Gd4Sb3 (I-43d) by r2SCAN+rVV10 -> shear modulus 37 GPa, Young's modulus 95 GPa